Calculated properties

crystal  space group  functional  density of states within about 0.2 eV of the Fermi energy [states/eV per atom]  electron spin polarization in an energy window around E$_{F}$ [%]  maximum spin magnetic moment on a single atom [μB]
tetragonal TbNi2Si2 (terbium nickel silicide)  I4/mmm, tetragonal  DFT (PBEsol)  1.768  -66.16  5.970